{"compound": "bare Si(100), with buckled dimers (p(2×2))", "system": "etch step CCl4(g) → CCl (on 3 Si) + 3 Cl (each on 1 Si), with the surface's Si-Si parted (CCl4 breaking its C-Cl bond), 1.18 nm² cell", "method": "r²SCAN+rVV10", "remark": "not checked against measurements", "forward activation energy, relative to the initial state (IS) [eV]": 0.00, "transition state energy with respect to the separated reactants [eV]": -0.54, "E_a,rev [eV]": 5.69, "highest overall barrier between any state and a later state on the energy profile [eV]": 0.00}
{"compound": "a-SiO2 (4.1 OH/nm²) after the reaction O-H* + Ru(tmm)(CO)3 → O-Ru(CO)3(tmm·H)*", "system": "reaction Ru(CO)3(tmm·H)* + H2 → RuH(CO)3(tmm·H)* + H* (with that H on an atom that held the fragment), 1.45 nm² cell", "method": "r²SCAN+rVV10", "remark": "not checked against measurements; one patch of a glass that a learned potential made; the slab has a lower form", "barrier height measured from the adsorbed state [eV]": 1.31, "E_TS relative to the separated reactants [eV]": 1.22}